DFT results

With r²SCAN+rVV10, we obtain for C2H6K3O8P (space group P-1) a stiffness matrix element C44 of 10.0 GPa, a stiffness matrix element C55 of 20.7 GPa, a stiffness matrix element C66 of 7.0 GPa, a stiffness matrix element C14 of 3.0 GPa, a stiffness matrix element C15 of 3.2 GPa and a stiffness matrix element C16 of 0.6 GPa.

Calculations on Rb2Ce2CdSe6 (space group C2/m) with r²SCAN+rVV10 shifted to the HSE06 gap yield a refractive index n for 589 nm light polarised normal to (001) of 2.57, an index of refraction along b at a wavelength of 589 nm of 3.77 and a refractive index along the a axis at 589 nm of 3.86.

With r²SCAN, we obtain for InCr5S8 (space group P1) a density of states effective mass for electrons of 2.5 m_0, a conduction band effective density of states N_c at room temperature of 9.9e+19 cm^-3, an energy offset of the next same-spin conduction band of 0.19 eV, a hole effective mass m_h* of 5.9 m_0, a m_dh* of 8.4 m_0 and an effective density of states for holes at room temperature of 6.1e+20 cm^-3.

With r²SCAN, we obtain for Tb4Fe3B6 (space group C2/m) an avg. Bader charge (Tb) of 1.23 e, an avg. Bader charge (Fe) of -0.42 e and an avg. Bader charge (B) of -0.61 e.

With r²SCAN, we obtain for Y5Cu4Ag (space group P4/mmm) a volume-specific absorption cross-section σ_abs/V of a small sphere in H₂O (400–700 nm) of 31 μm²/μm³ and a volume-specific absorption cross-section σ_abs/V of a small sphere in H₂O (700–1350 nm) of 6.4 μm²/μm³.

Calculations on YRh4Si2 (space group Pnma) with r²SCAN yield an avg. Bader charge (Y) of 1.75 e, an avg. Bader charge (Rh) of -0.78 e and an avg. Bader charge (Si) of 0.69 e.

With HSE06, we obtain for BaLaMgNbO6 (space group F-43m) a calculated E_g^dir of 4.77 eV and a calculated band gap in the presence of spin-orbit coupling of 4.76 eV.

Calculations on Ac2SI2 (space group R-3m) with r²SCAN+rVV10 yield a position of the reflectivity dip of 400 nm and a reflectance R(λ_dip) of 8 %.

With r²SCAN+rVV10, we obtain for CaInP (space group P4/nmm) a Ca-site V_zz of 3.74 ×10²¹ V/m², a quadrupole asymmetry parameter for calcium of 0.00, a Ca quadrupolar coupling constant C_Q (absolute value) of 3.69 MHz, a highest Ca NQR frequency of 0.791 MHz, an In-site V_zz of -23.0 ×10²¹ V/m² and a quadrupole asymmetry parameter for indium of 0.00.

Calculations on aluminum selenide (space group Imm2) with r²SCAN+rVV10 yield a m_e* of 0.38 m_0.

With HSE06, we obtain for MgFePt6 (space group P4/mmm) a calculated band-gap energy of 0.00 eV.

Calculations on Ta2PtCu (space group Pmm2) with r²SCAN yield a Ta 5d projected DOS at the Fermi level (states/eV per Ta atom) of 0.87, a Pt 5d projected DOS at the Fermi level (states/eV per Pt atom) of 0.28 and a Cu 3d projected DOS at the Fermi level (states/eV per Cu atom) of 0.13.

Calculations on Ca3Ag2Zn (space group Cmmm) with r²SCAN yield an avg. Bader charge (Ca) of 1.32 e, an avg. Bader charge (Ag) of -1.35 e and an avg. Bader charge (Zn) of -1.26 e.

Calculations on Hf2Zr3Ga3 (space group P63/mcm) with r²SCAN yield a Hf-site V_zz of -1.95 ×10²¹ V/m², a quadrupole asymmetry parameter for hafnium of 0.00, a Hf quadrupolar coupling constant C_Q (absolute value) of 159 MHz, a highest Hf NQR frequency of 34.1 MHz, a Zr-site V_zz of -6.95 ×10²¹ V/m² and a quadrupole asymmetry parameter for zirconium of 0.08.

Calculations on Cs2BiPaO6 (space group Fm-3m) with r²SCAN yield a highest O NQR frequency of 2.09 MHz.

Calculations on Ca2RuSnN (space group P4/mmm) with r²SCAN yield an atomic volume of 19.7 Å^3/atom.